DFT results

crystal  symmetry  theory  remark  magnetic moment per atom [Bohr magnetons per atom]
Zn2OSe  No. 143  r²SCAN+rVV10  -  0.0
Zr2Mo6N3  No. 51  DFT (r2SCAN)  -  0.0
Fe11O16  No. 6  r²SCAN+U  -  0.9
Au2(O2)F6  No. 162  r²SCAN+rVV10  the magnetic order is undecided  0.1
GaAsSe  No. 6  DFT (r2SCAN)  -  0.0
Hf3B  Cmcm  DFT (r2SCAN)  -  0.0
Zr3Cu5  No. 4  DFT (r2SCAN)  the magnetic order is undecided  0.0
AuScO  Pbam  r²SCAN+rVV10  -  0.0
Sc2Te2Se  No. 15  r²SCAN+rVV10  -  0.0
Cu2SnPS4F  No. 36  r²SCAN+rVV10  -  0.0
MnCr2O8  P-3  r²SCAN+U+rVV10  the magnetic order is undecided  0.3
TaOI2Br  No. 12  r²SCAN+rVV10  -  0.0